r²SCAN+rVV10 gives the band of the symmetric C-H stretch of CH3 bonded to N (5 modes per cell) at the reacting site after the step La-O-H* + Hf(NMe2)4 → La-O-Hf(NMe2)3* + HNMe2 (earlier: LaCp3 binds at O-H and loses Cp as CpH, then H2O replaces the grafted group's Cp with OH, releasing CpH (twice)) on SiO2(101) (α-cristobalite, 4.9 single silanols/nm²) (1.6 nm² cell) (remark: such values missed their lab check in r2SCAN+rVV10; other bonds also changed, which the equation doesn't show; the product may have lower forms) a mean harmonic wavenumber weighted by IR intensity of 2928 cm-1, an anharmonicity-corrected wavenumber (Morse model) of 2799 cm-1 and a harmonic wavenumber ν̃ of the deuterated analogue (D instead of H) of 2102 cm-1. RPBE on r²SCAN+rVV10 geometries predicts that a zero-bias junction of w-AlN(0001) with Ti-terminated TiN(111) on both sides (8 cation planes thick, rock-salt TiN strained to fit the film, abrupt single-domain model, with 2/3 N added for each outermost cation at its top interface) (remark: not checked against measurements; an electrode reconstructed) has a ferroelectric modulation of the two-interface mean electron barrier (P↑ minus P↓) of -0.24 eV and an energy difference between polarization states (up minus down) of -2.53 J/m^2. PBEsol on HSE06 geometries gives a Si dangling bond (backed by two O and one Si) with added NH2 (charge 0; 1.7 Å into the amorphous SiO2 from the interface; nearest its centre are N at 0.3 Å, H at 1.1 Å and H at 1.1 Å) in a stack of SiO2 on Si(110) (remark: atoms' shifts narrowly missed their lab check; one small model of the interface) a defect-induced O 1s core-level binding-energy shift without final-state effects, for an individual atom 3.6 Å from the defect centre of 0.11 eV, a defect-induced Si 2p core-level binding-energy shift without final-state effects, for an individual atom 3.7 Å from the defect centre of 0.07 eV, a defect-induced Si 2p core-level binding-energy shift without final-state effects, for an individual atom 3.8 Å from the defect centre of 0.10 eV, a defect-induced O 1s core-level binding-energy shift without final-state effects, for an individual atom 3.9 Å from the defect centre of 0.07 eV, a defect-induced Si 2p core-level binding energy shift (initial-state approximation, mean of 2 atoms at 4.0 Å from the defect centre) of 0.01 eV and a defect-induced O 1s core-level binding-energy shift without final-state effects, for an individual atom 4.2 Å from the defect centre of 0.03 eV. optB88-vdW//rev-vdW-DF2 gives the reaction Ru(C6H6)(tmm)* → Ru(C6H6)* + tmm* on Ru(0001) precovered with 10.1 H per nm² (1.59 nm² cell, tmm: trimethylenemethane) (remark: the same calculation in rev-vdW-DF2 missed its lab check on clean surfaces' barriers; the barrier may be too high, as the path starts above the reactants' lowest state; the search may have missed a lower arrangement of the layer; the path may rise further; only an estimate, as no saddle converged) a forward activation barrier from the adsorbed reactant of 0.70 eV. transition-state theory on HSE06-D3(BJ)//r²SCAN+rVV10 gives the ligand transfer Cl* + Ga(CH3)3 → CH3* + GaCl(CH3)2, which hands CH3 to a top Hf atom (originally bonded to 4 O and 3 Cl) on chlorinated m-HfO2(-111) with 9.2 Cl/nm² (1.31 nm² cell) (remark: r2SCAN+rVV10 missed its lab check on barriers; a lower path may exist; includes the strain of a crowded layer; the saddle may be that of another motion) a log10 of the rate per empty site in s⁻¹ for gas-phase reactant at 1 Torr crossing the barrier at 150 °C of -13.3, a log10 of the rate per empty site in s⁻¹ for gas-phase reactant at 1 Torr crossing the barrier at 250 °C of -11.1, a log10 of the rate per empty site in s⁻¹ for gas-phase reactant at 1 Torr crossing the barrier at 350 °C of -9.5, a log10 k (k in s⁻¹) at 150 °C, starting from the adsorbed state of -7.8, a log10 k (k in s⁻¹) at 250 °C, starting from the adsorbed state of -4.4 and a log10 k (k in s⁻¹) at 350 °C, starting from the adsorbed state of -2.0. HSE06 at r²SCAN's lattice gives the Al–N complex (Al(Zn)–N(Se)) in zinc-blende ZnSe [F-43m] (charge 0, C3v symmetry) a d(Al–N) at the defect (64-atom host supercell, 1 k-point) of 1.850 Å. HSE predicts that Ru on Al's site in α-Al2O3 [R-3c] (charge +2, spin 3/2, about C3 symmetry, nucleus: Ru with 6 O at 1.89 to 1.96 Å, part of the defect and with the most spin) (remark: not checked against measurements) has a ¹⁰¹Ru quadrupole coupling constant CQ of 4.29 MHz and an EFG asymmetry parameter η of 0.00. r²SCAN with semicore states gives an O atom (bonded to 1 In and 2 Ga at 1.83 to 2.20 Å) in amorphous InGaZnO_x (In/Ga/Zn molar ratio 2/1/3) (defect-free, quenched sample 3) (remark: such values missed their lab check; a learned potential made the glass) a ¹⁷O quadrupolar coupling constant C_Q of 3.69 MHz. HSE predicts that a Mg substitutional on Mo (Mg(Mo)) in 2H-molybdenum(IV) sulfide [P6_3/mmc] (remark: the carriers may be the host's own) has a (-/2-) level's depth below the conduction band minimum of 0.47 eV. r²SCAN gives a Zn atom (with a share of the trapped electrons; neighbours O at 1.98, 1.98 and 2.12 Å; nearest metal Zn at 2.50 Å; 2.16 Å from the defect) at an O vacancy holding one H (charge -1; as H on metal; the missing O was bonded to 1 In and 3 Zn; nearest metals Zn at 2.2 Å, Zn at 2.2 Å, Zn at 2.2 Å, In at 2.3 Å and Zn at 2.7 Å) in amorphous indium-zinc oxide (1:1 In:Zn) (remark: a learned potential made the glass; it may ionize in a larger cell; metals trap two of the electrons, and in HSE06 such forms are almost never as stable as charge +1) a Δns in the atomic sphere relative to the same atom without the defect of 0.06. r²SCAN predicts that vacancy-mediated Mg diffusion in zirconium disilicide [Cmcm] (on Si's site, paired with a vacancy of Si, axes c < a < b) (remark: this method missed its lab check) has a Q at fixed vacancy concentration of 1.36 eV. HSE06 on r²SCAN geometries gives R3m-phase InGaZnO4 doped on the Zn site at Pb/(Pb + Zn) = 11.1 at.% (1.4×10²¹ Pb atoms/cm³) (crystal with Ga and Zn in separate layers, periodic array of neutral dopants, at the undoped r2SCAN lattice, no spin-orbit coupling) (remark: not checked against measurements) a theoretical centroid of the Pb s-derived gap state above the VBM of 1.77 eV, a theoretical Pb-s impurity band bottom relative to EV of 1.72 eV, a theoretical top of the Pb s level in the gap above the valence band edge of 1.83 eV, a filled fraction of the Pb s in-gap level of 100 % and a Pb localization of the in-gap Pb-s level of 32 %.